DFT results

compound; system; functional; remark; log10 of the uptake rate on Mo(110) over that on ZrO2 (250 °C); log10 of the uptake rate on Mo(110) over that on ZrO2 (400 °C); log10 of the uptake rate on Mo(110) over that on ZrO2 (550 °C)
bare Mo(110) versus hydroxylated monoclinic ZrO2(-111), with 4.5 bridging OH per nm²; initial uptake of MoOF4 with no inhibitor, precursor at 10 Pa; transition-state theory on optB88-vdW//r2SCAN+rVV10 (no better than guessing on published processes); "r2SCAN+rVV10 missed its lab check on sticking probabilities; first steps on ideal surfaces, not a film's selectivity; this approach missed its lab check on selectivity; uptake on Mo(110) may be too high; uptake on ZrO2 may be too high"; 0.0; 0.0; 0.0